Calculated properties

## MgCdSnSeS2 (Cm)
AM05 results
remark: doubtful: it includes the strain energy of another functional's geometry
ΔE_mix vs. P3m1 MgCdSnS3 and P3m1 MgCdSnSe3: 5.883 meV per atom